B2GP-PLYP-D3(BJ)//ωB97X-D3(BJ) gives the gas-phase dissociation WF5(OEt) → WF5 + OEt (remark: not checked against measurements; a structure keeps a stray imaginary mode) a bond dissociation energy at 0 K of 4.11 eV. r2SCAN-D4//ωB97X-D3(BJ) predicts that the removal of OH from gaseous CoO(OH) to leave CoO (remark: not checked against measurements) has a bond dissociation energy at 0 K of 4.03 eV. ωB97M-V//ωB97X-D3(BJ) gives the gas-phase dissociation InEt2(hmds) → InEt2 + hmds (hmds: bis(trimethylsilyl)amido) (remark: not checked against measurements) a bond dissociation energy at 0 K of 3.71 eV. B2GP-PLYP-D3(BJ)//ωB97X-D3(BJ) gives the reaction PF$_{2}$Br(g) → PFBr(g) + F(g) (remark: not checked against measurements) a bond dissociation energy at 0 K of 5.15 eV.